We ran r2SCAN on the scandium hafnium nitride ScHfN2 (No. 166) and found that its volume per atom is 11 Å³ per atom.
When BeSi2O5 (P2/c) is calculated with r2SCAN, the volume per atom is 12 Å³ per atom.
When the aluminum phosphide AlP (No. 55) is calculated with r2SCAN, the volume per atom is 21 Å³ per atom.
When the bismuth iron chromium oxide Bi8Fe5Cr3O24 (No. 1) is calculated with r2SCAN+U, the volume per atom is 12 Å³ per atom.